First-principles data

Ni2CuIn2 (space group P-3m1), -1.5% biaxial strain in the (0001) plane by r2SCAN => strain perpendicular to the (0001) plane 1.272 %
Nb3Se4 (space group P63/m, no. 176) by r²SCAN+SOC => formation enthalpy -1.03 eV per atom